Calculated properties

## CdZn3S4 [P-43m], at 300 K
r²SCAN results
cubic forces at classical thermal displacements percent of harmonic: 21
four phonon percent of heat carrying phonons scattering: 19
tunnelling percent of conductivity: 1

## RbZn₂BO₃Cl₂ [R32], free holes
r2SCAN + spin-orbit coupling results
Seebeck coefficient at 300 K (doping 1e+18 per cm³): 672 μV/K
Seebeck coefficient at 300 K (doping 1e+19 per cm³): 474 μV/K
Seebeck coefficient at 300 K (doping 1e+20 per cm³): 276 μV/K
Seebeck coefficient at 300 K (doping 1e+21 per cm³): 91 μV/K

## GeSb₄S₇ [P2₁/m], 300 K
r2SCAN+rVV10 results
median free path (heat carriers): 14 nm
median speed (heat carriers): 1.7 km/s
median lifetime (heat carriers): 8.3 ps

## GaBiO₂S [P4mm]
r²SCAN results
remark: signs depend on the cell's orientation
electrons' part of the Pockels coefficient (r51): 1.66 pm/V
electrons' part of the Pockels coefficient (r13): 1.35 pm/V
electrons' part of the Pockels coefficient (r33): -0.65 pm/V